Calculated properties

| crystal | symmetry | case | theory | substitution energy [eV] |
|---|---|---|---|---|
| RbBrCl₂ | P6₃/mmc | Te replacing Br (Te_{Br}), 1/8 substitution | MACE-MPA-0 (machine-learned potential) | 0.37 |